Simulation summary

When Sc4CoTe (P21/m) is calculated with DFT-r2SCAN, the largest magnetic moment from the spin density integrated over an atomic sphere is 0.30 μ_B.